DFT results

Calculations on an O atom (bonded to 1 Ga and 3 Zn; to 1 In, 1 Ga and 3 Zn without the defect; 2.77 Å from the defect) at an O vacancy (charge +2; the missing O was bonded to 2 In, 1 Ga and 1 Zn; nearest metals Ga at 2.2 Å, Zn at 2.4 Å, In at 2.4 Å, In at 3.0 Å and Zn at 3.4 Å) in InGaZnO4 with an amorphous structure with r2SCAN (remark: such values missed their lab check; a learned potential made the glass) yield an electric quadrupole coupling constant C_Q of the O-17 nucleus of 2.44 MHz and a quadrupole asymmetry parameter η of 0.74. Calculations on an O atom (bonded to 2 In, 1 Ga and 1 Zn; to 2 In and 1 Zn without the defect; 2.73 Å from the defect) at an O vacancy holding one H (charge +1; as H on metal; the missing O was bonded to 1 In, 1 Ga and 1 Zn; nearest metals Ga at 2.0 Å, Zn at 2.0 Å, In at 2.2 Å, In at 3.2 Å and In at 3.3 Å) in non-crystalline In–Ga–Zn oxide with [In]:[Ga]:[Zn] = 4:2:3 with r2SCAN (remark: such values missed their lab check; a learned potential made the glass; includes a lasting rearrangement of the glass) yield an electric quadrupole coupling constant C_Q of the O-17 nucleus of 3.48 MHz and a quadrupole asymmetry parameter η of 0.63.